First-principles data

| crystal | symmetry | case | functional | remark | result |
|---|---|---|---|---|---|
| LiCdHgGaTe4 | I-4 | - | TASK | - | hole mass (harmonic mean over directions) 0.317 m_e |
| Rh2PtNiAl4 | R-3m, No. 166 | neutral Ni antisite on the Pt site, 32 atoms/cell | DFT-PBEsol | - | density of states within about 0.4 eV of the Fermi level 0.509 states/eV per atom |
| Mg3Sc4Cu | P4/mmm, No. 123 | Cd atom occupying a Mg lattice site (13-fold site), 1 in every 12 substituted | TM | doubtful: it includes the strain energy of another functional's geometry | substitution energy -0.52 eV |
| α-La2W2O9 | - | Cd atom occupying a La lattice site (site 2 of 2), 1 in every 4 substituted | rev-vdW-DF2 | - | net spin moment of the cell 0.999 μB; largest spin moment on one atom 0.386 μB |
| SbGaSe2Te | Pm, No. 6 | 2D sheet, 2 ML | rev-vdW-DF2 | doubtful | ionization potential 5.68 eV |
| CoSeBr | C2/m, No. 12 | - | r2SCAN+rVV10 | - | hole mass (harmonic mean over directions) 2.004 m_e |
| Ga3AlN3As | Cm | Zn substituting for Al (site 1 of 2), 1 in 4 | DFT-r2SCAN | - | density of states within about 0.4 eV of the Fermi level 0.047 states/eV per atom |
| SnSSe | C2/c | sheet, 2 layers | DFT (LDA) | - | ionization potential 6.49 eV |
| NaLiTe | Pnma, No. 62 | Br atom occupying a Te lattice site, 1 in every 8 substituted | DFT-HSE06 | - | theoretical widest gap near the Fermi level 2.559 eV; theoretical gap between filled and empty levels 0.000 eV |
| Ti3B4 | C2/m, No. 12 | Ga atom occupying a B lattice site (3-fold site), 1 in every 20 substituted | DFT-HSE06 | - | density of states within about 0.4 eV of the Fermi level 0.250 states/eV per atom |
| Sr2MgBi2 | Cmc21 | (110) surface, 4.7 Å film | DFT-r2SCAN | - | electron affinity 2.55 eV |
| D019 MoIr3 | - | Co atom occupying a Mo lattice site, 25% Co doping | DFT-PBEsol | - | lattice constant a 5.458 Å; lattice constant c 4.350 Å; mean distance from the doped site to its 12 nearest neighbours 2.705 Å; change in volume per atom -1.275 % |
| ThCr2Si2-type NdCo2P2 | - | - | DFT-HSE06 | - | theoretical band gap 0.00 eV |
| Ge6Si5C3 | Cm | B substituting for C (next to 4 Ge), 1 in 6 | DFT (LDA) | doubtful: it includes the strain energy of another functional's geometry | substitution energy -1.24 eV |
| MoRh2Co | Amm2 | - | DFT-HSE06 | - | magnetic moment 0.42 μB/atom |
| Li2HgSnTe4 | I-42m | - | DFT-r2SCAN | - | theoretical widest gap near the Fermi level 0.848 eV; theoretical gap between filled and empty levels 0.848 eV |